Calculated properties

## cubic As1 Li2 Pd1 (space group F-43m)
anisotropic Eliashberg theory in r2SCAN results
superconducting temperature by anisotropic Eliashberg theory in r2SCAN: 3.9 K

## rhombohedral S1 Se1 Sn1 Tl2 (space group R3m)
r2SCAN+rVV10 results
net magnetic moment: 0.00 μB per atom